ZrScB4 (P6/mmm) by WC (remark: doubtful: it includes the strain energy of another functional's geometry) → formation energy -0.98 eV per atom
yttrium silver oxide (YAgO3) (R-3c, #167) by MACE-MPA-0 (machine-learned potential) → volume 13.0 Å³ per atom